First-principles data

CrNi3 (R-3m) by DFT-PBE (remark: doubtful) -> magnetic moment 0.26 μB per atom
AlSc<sub>2</sub>N<sub>3</sub> (Immm) by HSEsol -> computed energy band gap 1.47 eV
LaHF (F-43m), at 12 GPa by DFT (r2SCAN) (remark: without LO-TO splitting) -> highest phonon wavenumber at q = 0 (without LO–TO splitting) 1000 1/cm
normal spinel dizinc stannate by DFT (r2SCAN) -> Poisson's ratio (Voigt–Reuss–Hill average) 0.360, polycrystalline longitudinal elastic wave velocity v<sub>l</sub> 6.170 km/s, polycrystalline shear wave velocity 2.884 km/s, θ<sub>D</sub>^el 428.1 K
Hg2Zn5S6Se (R3m), -1.5% biaxial strain in the (0001) plane by DFT-PBE -> atomic volume 22.0 Å3/atom
GeCPb6 (Cm) by PET-OMat-S (machine-learned potential) -> enthalpy of formation 0.44 eV atom⁻¹
C15 Al<sub>2</sub>Sc, ε_[111] = +0.75%, uniaxial by DFT (r2SCAN) -> electronic DOS in a window of about ±0.2 eV centered on the Fermi energy 0.554 states/eV per atom
AgMo<sub>7</sub> (C2/m), +1% (001) biaxial strain by DFT-PBEsol -> largest Mo–ligand distance in the first coordination shell 3.226 Å, strain along the (001) plane normal -0.912 %
ordered Sr<sub>0.8</sub>Ca<sub>0.2</sub>MnO<sub>3</sub> (P2/m) by PBE+U -> enthalpy of formation -2.45 eV atom⁻¹
InAlSb2 (P-4m2), -2.25% biaxial strain in the (001) plane by DFT (LDA) (remark: without LO-TO splitting) -> highest phonon wavenumber at q = 0 (without LO–TO splitting) 324 1/cm
2H-copper scandium oxide (P6<sub>3</sub>/mmc), -3% biaxial (0001) strain at constant perpendicular cell length by GW (G0W0@PBE) -> computed energy band gap 3.43 eV; vs measured: unstrained CuScO2 (phase not stated): optical gap = 3.3 eV
GaBNAs (P-6m2), under 0.5 GPa by CHGNet 0.3.0+D3(BJ) (machine-learned potential) (remark: doubtful: it relaxed to a cell whose proportions differ from the given one's by over 8%) -> atomic volume 16.4 Å3/atom
ordered Ta<sub>1.5</sub>Nb<sub>1.5</sub>Si<sub>2</sub> (Amm2) by DFT-PBE -> atomic volume 16.0 Å3/atom
elemental iron (Fm-3m) by DFT (LDA) (remark: doubtful) -> bulk modulus K 346 GPa; vs measured: Fe (α, Im-3m): bulk modulus = 170 GPa
AlCuC<sub>2</sub>O<sub>6</sub> (R-3), -0.75% (0001) biaxial strain by DFT-PBEsol -> strain along the (0001) plane normal 0.753 %
ordered In<sub>0.5</sub>Ga<sub>0.5</sub>As<sub>0.5</sub>P<sub>0.5</sub> (Pmm2) by DFT (LDA) (remark: doubtful: it includes the strain energy of another functional's geometry) -> enthalpy of formation -0.23 eV atom⁻¹